Formula & System & Method & Remark & Mean defect scattering rate of 2 THz phonons [ns⁻¹] & Mean defect scattering rate of 3 THz phonons [ns⁻¹] & Mean defect scattering rate of 4 THz phonons [ns⁻¹] & Mean defect scattering rate of 6 THz phonons [ns⁻¹] & Mean defect scattering rate of 8 THz phonons [ns⁻¹] & Mean defect scattering rate of 12 THz phonons [ns⁻¹] \\
\hline
4H-silicon carbide & point defect Co(C), 4H, C k site, +1 charge state, off-center Co, resembling a vacancy–interstitial pair, free-carrier scattering neglected, defect concentration 1×10²⁰ cm⁻³ & PBEsol (partly with r2SCAN force constants) + T-matrix and Boltzmann transport & the same calculation in r2SCAN missed its lab check on dopants that give free carriers; the defect's scattering is probably a little low; from a small supercell, whose images affect the defect strongly; rough, as a distortion around the defect is nearly unstable & 5.9 & 110 & 24 & 230 & 150 & 150 \\